Calculated properties

Cs2LaPrSe4 (P2/m, No. 10) by r2SCAN+rVV10 -> electron DOS mass mde 1.0 m_e, effective DOS Nc (T = 300 K) 2.5e+19 cm^-3, energy separation to the next conduction band 0.02 eV, mh 0.97 m_e, effective hole mass for density of states calculations 1.8 m_e, NV (300 K) 6.2e+19 cm^-3
(PH4)(HI2) (Cm, No. 8) by r2SCAN+rVV10 -> electron DOS mass mde 1.0 m_e, effective DOS Nc (T = 300 K) 2.5e+19 cm^-3, energy separation to the next conduction band 0.56 eV, mh 1.9 m_e, effective hole mass for density of states calculations 7.3 m_e, NV (300 K) 5e+20 cm^-3